Computed values

| formula | space group | case | theory | remark | result |
|---|---|---|---|---|---|
| GaAl5As3Sb3 | P3m1 | silicon substitutional on arsenic (next to 3 Al and 1 Ga), 1 in 12 | r2SCAN | - | a-axis lattice constant 4.181 Å; c lattice constant 20.67 Å; doped-site bond distance d_avg, averaged over the 4 nearest neighbours 2.440 Å; relative change in volume per atom -0.083 % |
| MnSn4Te4Se | I4 | - | PBEsol | - | V/N 28.9 Å^3/atom |
| Co4InSe8 | I-4m2 | P substituting for Se (3-fold site), 1 in 16 | r2SCAN | - | a-axis lattice constant 7.247 Å; c lattice constant 10.27 Å; doped-site bond distance d_avg, averaged over the 3 nearest neighbours 2.148 Å; relative change in volume per atom 0.630 % |
| Ge5Si7 | Pmm2 | tin substitutional on germanium (site 4 of 5), 20% Sn | DD-RSH-CAM | - | calculated max. energy gap near EF 0.662 eV; calculated E_gap (HOMO-LUMO) 0.662 eV |
| HfGe | Fm-3m | arsenic substitutional on germanium, 1 in 16 | r2SCAN | - | energy of substitution -1.03 eV |
| Cs3K2LiBi2 | R-3m | - | PBEsol | doubtful | hole effective mass (harmonic mean over directions) 1.323 m_e |
| KMnVF6 | P312 | - | r2SCAN | - | V/N 16.0 Å^3/atom |
| Ti9ZnIn2 | P4/mmm | neutral zinc-on-indium antisite, 24-atom cell | r2SCAN | - | density of states within about 0.4 eV of the Fermi energy 1.189 states/eV per atom |
| V6WSi | Pm-3 | titanium substitutional on vanadium, 1 in 24 | PET-MAD-S 1.6 (machine-learned potential) | - | energy of substitution 0.02 eV |
| (100)-oriented WPt2Ni2 surface | C2/m | 9.0 Å film | HSE06 | - | WF 4.86 eV |
| Yb3Si5 | P31m | germanium substitutional on silicon (3-fold site), 1 in 15 | PBEsol | - | energy of substitution 0.08 eV |
| Ag3Cu2NiSn2 | P-4m2 | Au substituting for Ni, 1 in 4 | r2SCAN | - | a-axis lattice constant 4.006 Å; c lattice constant 8.207 Å; doped-site bond distance d_avg, averaged over the 12 nearest neighbours 2.883 Å; relative change in volume per atom 1.849 % |
| USi | Pnma | (010) surface, 7.0 Å film | r2SCAN | doubtful | WF 3.98 eV |
| Sc8As3Se4 | C2/m | sulfur substitutional on selenium (site 1 of 3), 12.5% S | LDA | - | density of states within about 0.4 eV of the Fermi energy 0.493 states/eV per atom |
| Hf2Pt2S3Se5 | Cm | - | rVV10 | - | calculated bandgap energy 0.30 eV |
| SrPt3 | R-3m | neutral vacancy on the platinum sublattice (site 3 of 3), 36-atom cell, Pt-rich | PBEsol | - | energy of formation 1.98 eV |